## amorphous indium-zinc oxide (1:2 In:Zn), In atom (bonded to 5 O; 3.65 Å from the defect) at an O vacancy holding one H (charge +1; as H on metal; the missing O was bonded to 2 In and 2 Zn; nearest metals Zn at 2.0 Å, In at 2.1 Å, Zn at 2.1 Å, In at 2.5 Å and Zn at 2.9 Å)
HSE06 on r²SCAN geometries results
remark: such values missed their lab check, which had only other elements; a learned potential made the glass; the sign means little, as η is near 1
¹¹⁵In NQCC (C_Q): -113 MHz

## amorphous indium-gallium oxide (1:2 In:Ga), In atom (bonded to 5 O; 3.00 Å from the defect) at an O vacancy (charge +2; the missing O was bonded to 2 In and 1 Ga; nearest metals Ga at 2.0 Å, In at 2.1 Å, In at 2.5 Å, In at 3.0 Å and In at 3.2 Å)
HSE06 on r²SCAN geometries results
remark: such values missed their lab check, which had only other elements; a learned potential made the glass
¹¹⁵In NQCC (C_Q): -130 MHz

## amorphous indium-zinc oxide (5:1 In:Zn), In atom (bonded to 5 O at 2.06 to 2.23 Å), defect-free quenched configuration #7
LAK on r²SCAN geometries results
remark: such values missed their lab check, which had only other elements; a learned potential made the glass
¹¹⁵In NQCC (C_Q): 179 MHz

## amorphous InGaZnO4, In atom (neighbours O at 2.05, 2.06, 2.07 and 2.13 Å; nearest metal Ga at 3.17 Å; 2.19 Å from the defect) at an O vacancy (charge +2; the missing O was bonded to 3 In; nearest metals In at 2.1 Å, In at 2.2 Å, In at 2.4 Å, Ga at 3.2 Å and In at 3.3 Å)
HSE06 on r²SCAN geometries results
remark: such values missed their lab check, which had only other elements; a learned potential made the glass
¹¹⁵In NQCC (C_Q): -167 MHz
EFG tensor asymmetry: 0.69

## amorphous In-Ga-Zn oxide (In:Ga:Zn = 2:3:1), In atom (bonded to 6 O; 3.77 Å from the defect) at interstitial H (charge +1; as a hydroxyl; nearest metals Ga at 2.4 Å, Ga at 2.7 Å, Ga at 2.7 Å, Ga at 3.4 Å and In at 3.5 Å)
r2SCAN results
remark: such values missed their lab check, which had only other elements; a learned potential made the glass
¹¹⁵In NQCC (C_Q): -301 MHz
EFG tensor asymmetry: 0.45

## amorphous indium-zinc oxide (2:1 In:Zn), In atom (bonded to 5 O and 1 H; to 6 O without the defect; 2.28 Å from the defect) at an O vacancy holding two H (charge 0; as two H on metals; the missing O was bonded to 4 In; nearest metals In at 1.7 Å, In at 2.4 Å, In at 2.4 Å, In at 2.8 Å and Zn at 3.7 Å)
HSE06 on r²SCAN geometries results
remark: such values missed their lab check, which had only other elements; a learned potential made the glass; includes a lasting rearrangement of the glass
¹¹⁵In NQCC (C_Q): 273 MHz

## a-In–Ga–Zn–O with cation ratio In:Ga:Zn = 2:1:2, In atom (bonded to 6 O; 3.58 Å from the defect) at interstitial H (charge -1; as a hydroxyl; nearest metals In at 2.6 Å, In at 2.6 Å, Zn at 2.8 Å, In at 2.9 Å and Zn at 3.1 Å)
HSE06 on r²SCAN geometries results
remark: such values missed their lab check, which had only other elements; a learned potential made the glass; it may ionize in a larger cell; metals trap two of the electrons, and in HSE06 such forms are almost never as stable as charge +1
¹¹⁵In NQCC (C_Q): 138 MHz

## amorphous indium-gallium oxide (3:1 In:Ga), In atom (bonded to 5 O; to 6 O without the defect; 2.36 Å from the defect) at an O vacancy holding one H (charge +1; as H on metal; the missing O was bonded to 4 In; nearest metals In at 2.2 Å, In at 2.3 Å, In at 2.3 Å, In at 2.4 Å and In at 3.6 Å)
LAK on r²SCAN geometries results
remark: such values missed their lab check, which had only other elements; a learned potential made the glass
¹¹⁵In NQCC (C_Q): -245 MHz

## a-In–Ga–Zn–O with cation ratio In:Ga:Zn = 10:1:1, In atom (bonded to 5 O at 2.08 to 2.19 Å), defect-free quenched configuration #5
r²SCAN with semicore states results
remark: such values missed their lab check, which had only other elements; a learned potential made the glass
¹¹⁵In NQCC (C_Q): 260 MHz

## a-In–Ga–Zn–O with cation ratio In:Ga:Zn = 2:1:3, In atom (bonded to 6 O; 2.60 Å from the defect) at interstitial H (charge -1; as a hydroxyl; nearest metals Zn at 2.4 Å, Ga at 2.4 Å, In at 2.6 Å, In at 2.8 Å and Zn at 3.0 Å)
LAK on r²SCAN geometries results
remark: such values missed their lab check, which had only other elements; a learned potential made the glass; metals trap two of the electrons, and in HSE06 such forms are almost never as stable as charge +1
¹¹⁵In NQCC (C_Q): -165 MHz

## amorphous In-Ga oxide (In:Ga = 1:1), In atom (bonded to 5 O; to 6 O without the defect; 3.44 Å from the defect) at an O vacancy with one H 3.4 Å away (charge -1; as H on metal; the missing O was bonded to 3 In and 1 Ga; the metals nearest to the vacant site are In at 1.5 Å, In at 2.0 Å, Ga at 2.2 Å, In at 3.3 Å and Ga at 3.6 Å)
r2SCAN results
remark: such values missed their lab check, which had only other elements; a learned potential made the glass; metals trap two of the electrons, and in HSE06 such forms are almost never as stable as charge +1
¹¹⁵In NQCC (C_Q): 311 MHz
EFG tensor asymmetry: 0.68

## amorphous indium-gallium oxide (2:1 In:Ga), In atom (with a share of the trapped electrons; neighbours O at 2.09, 2.23, 2.31 and 2.49 Å; nearest metal Ga at 3.34 Å; 3.39 Å from the defect) at interstitial H (charge -1; as a hydroxyl; nearest metals Ga at 2.6 Å, In at 2.7 Å, In at 2.7 Å, In at 2.8 Å and Ga at 3.0 Å)
r2SCAN results
remark: such values missed their lab check, which had only other elements; a learned potential made the glass; it may ionize in a larger cell; metals trap two of the electrons, and in HSE06 such forms are almost never as stable as charge +1; the sign means little, as η is near 1
¹¹⁵In NQCC (C_Q): -218 MHz
EFG tensor asymmetry: 0.99